1. ordered Sn0.25Si0.75O2 (C2, no. 5), neutral vacancy on the Si sublattice (V_Si) (site 1 of 2), 24-atom supercell, elemental reference states: PBEsol energy of formation 15.95 eV
2. AlCrTa6C4 (P-6m2, no. 187), neutral vacancy on the Ta sublattice (V_Ta) (site 1 of 3), 48-atom supercell, elemental reference states: r²SCAN energy of formation 3.34 eV
3. Y8Si3Te3Se (R-3m, no. 166), neutral Se interstitial (Se_i), 30-atom supercell, elemental reference states: rev-vdW-DF2 (remark: doubtful: it includes the strain energy of another functional's geometry) energy of formation -4.86 eV
4. Hf2Zr4CN5 (Pmmm), neutral C-on-N antisite (site 2 of 3), 48-atom cell, from the pure elements: PBEsol energy of formation 1.76 eV
5. ordered In0.5Al0.5P (Pmm2, no. 25), neutral vacancy on the P sublattice (V_P) (site 3 of 6), 24-atom supercell, elemental reference states: HSE06 (remark: doubtful: it includes the strain energy of another functional's geometry) energy of formation 3.60 eV
6. Ga6P2As3Sb (Pmm2), neutral Ga vacancy (site 3 of 4), 24-atom cell, from the pure elements: r²SCAN (remark: doubtful) energy of formation 3.81 eV
7. GaNb4C2 (R-3m, no. 166), neutral antisite Ga on the C sublattice (Ga_C), 28-atom supercell, elemental reference states: MACE-MPA-0 (machine-learned potential) energy of formation 4.01 eV
8. Zn2V3N (P4_132, no. 213), neutral antisite Zn on the vanadium sublattice (Zn_V), 24-atom supercell, elemental reference states: HSE06 (remark: doubtful: it includes the strain energy of another functional's geometry) energy of formation 2.55 eV
9. Li3HTeO4 (P2_1/m, no. 11), neutral vacancy on the Te sublattice (V_Te), 36-atom supercell, elemental reference states: LDA (remark: doubtful: it includes the strain energy of another functional's geometry) energy of formation 8.75 eV
10. Co7Ge (Pmm2), neutral Ge vacancy, 32-atom cell, Ge-rich: MACE-MPA-0 (machine-learned potential) energy of formation 2.07 eV
11. Al5Ag3 (P4mm, no. 99), neutral antisite Al on the Ag sublattice (Al_Ag) (site 2 of 3), supercell of 32 atoms, under aluminum-rich conditions: r²SCAN energy of formation 0.23 eV
12. Sn12LaCa3 (P4/mmm, no. 123), neutral vacancy on the Sn sublattice (V_Sn) (site 3 of 5), 32-atom supercell, elemental reference states: r²SCAN energy of formation 0.58 eV